DFT results

[HSE06] InCrS3 [Cmc21]: calculated band gap of the monolayer = 2.33 eV
[HSE06] VSe2Br2 [P-1]: calculated band gap of the monolayer = 2.34 eV
[HSE06] FeVSe2 [P21/c]: calculated band gap of the monolayer = 1.01 eV
[HSE06] As2O3 [P21/c]: calculated band gap of the monolayer = 5.20 eV
[r2SCAN+rVV10] Ba3Cu [Cmcm]: calculated band gap of the monolayer = 0.00 eV
[HSE06] C6H24Ba2N2NiO24 [P-1]: calculated band gap of the monolayer = 5.02 eV
[HSE06] NbO2Cl [Pnma]: calculated band gap of the monolayer = 3.72 eV
[r2SCAN+rVV10] As2OS2 [P1]: calculated band gap of the monolayer = 2.06 eV
[HSE06] In2S3 [Cmc21]: calculated band gap of the monolayer = 2.86 eV
[r2SCAN+rVV10] Ba3Hf2Se7 [Cmmm]: calculated band gap of the monolayer = 0.69 eV, calculated smallest direct gap of the isolated layer = 0.89 eV, calculated SOC-included band gap Eg of the monolayer = 0.64 eV
[HSE06] BiIn2AlSe6 [C2/c]: calculated band gap of the monolayer = 2.36 eV
[HSE06] TlInGe2Cl8 [P-1]: calculated band gap of the monolayer = 4.26 eV
[HSE06] CaMgCl4 [P2/m]: calculated band gap of the monolayer = 7.04 eV
[r2SCAN+rVV10] C7H6CuN5 [P21]: calculated band gap of the monolayer = 1.81 eV, calculated smallest direct gap of the isolated layer = 1.82 eV
[HSE06] FeBr2 [C2/m]: calculated band gap of the monolayer = 3.02 eV
[HSE06] GeIr2Se5 [P2/m]: calculated band gap of the monolayer = 1.68 eV
[HSE06] Zn(AsF6)2 [P-1]: calculated band gap of the monolayer = 7.20 eV
[HSE06] CaSb2F12 [P-1]: calculated band gap of the monolayer = 7.75 eV
[HSE06] C12H8CoN2O6 [C2/c]: calculated band gap of the monolayer = 2.02 eV
[HSE06] Pb2MnI6 [P-31m]: calculated band gap of the monolayer = 3.38 eV
[HSE06] NaPdCl4 [P21/c]: calculated band gap of the monolayer = 2.11 eV
[HSE06] Sr(ClO2)2 [Ccce]: calculated band gap of the monolayer = 4.69 eV
[r2SCAN+rVV10] Tl2TiTeO6 [R3]: calculated band gap of the monolayer = 2.46 eV, calculated SOC-included band gap Eg of the monolayer = 2.44 eV
[HSE06] InSbSeS2 [P21/m]: calculated band gap of the monolayer = 2.17 eV
[HSE06] Ni2Al2Se5 [P-3m1]: calculated band gap of the monolayer = 1.87 eV
[HSE06] CoFeS2 [Aem2]: calculated band gap of the monolayer = 1.99 eV
[HSE06] ZrSeS [P21/m]: calculated band gap of the monolayer = 1.47 eV
[HSE06] C6H4CuN6O4 [C2/m]: calculated band gap of the monolayer = 3.47 eV
[HSE06] TiSn2Se6 [C2/m]: calculated band gap of the monolayer = 0.69 eV
[HSE06] CrSbSe3 [P21/m]: calculated band gap of the monolayer = 0.74 eV
[HSE06] YBiOSe2 [P4/nmm]: calculated band gap of the monolayer = 1.29 eV
[HSE06] Mn3VCl8 [R-3m]: calculated band gap of the monolayer = 3.87 eV